DFT-r2SCAN predicts that Ge$_6$La$_5$(101) (space group Cmmm) has a specific surface energy of 0.78 J m-2. r2SCAN+DMFT at 600 K with a fixed double counting predicts that CoFeMn$_2$P$_2$ (space group Pmc2$_1$) has a percentage of magnetic-ion-derived states at the poorer edge of the DMFT gap E$_g$, reported as 0 if E$_g$ is zero or set by a wide band of 0.00 %. DFT-HSE06 predicts that Ag2TeS3 (space group Cc) has a calculated electronic band gap of 1.97 eV. a learned potential, quasi-harmonic to first order, on a structure that the potential relaxed and DFT didn't predicts that Hf2ZrSi2 (space group Pmc21) has a mean linear thermal expansivity at 300 K calculated with a machine-learned force field (MLFF) of 7.1 ppm/K, a linear thermal expansivity α averaged over 300–1000 K with a machine-learned force field of 7.6 ppm/K, a mean Grüneisen constant at 300 K using a machine-learned force field of 1.49, a MLIP-predicted isochoric thermal pressure coefficient at 300 K of 3.07 MPa/K, a MLIP-predicted coefficient of thermal expansion α$_a$ at 300 K of 8.5 ppm/K and a coefficient of thermal expansion in the b direction at 300 K calculated with a machine learning interatomic potential of 6.3 ppm/K.